Simulation summary

| compound | symmetry | theory | reflectance (450 nm) [%] | reflectance (550 nm) [%] | reflectance (633 nm) [%] | reflectance (650 nm) [%] |
|---|---|---|---|---|---|---|
| Zr2SnN | P63/mmc | r2SCAN meta-GGA | 57 | 53 | 50 | 50 |
| MgAu4ZnAl2 | R-3m | r2SCAN meta-GGA | 82 | 77 | 76 | 76 |